Calculated properties

α-cristobalite SiO2 [P41212]
functional: PBEsol
total energy with respect to the P6522 structure: -6.69 meV per atom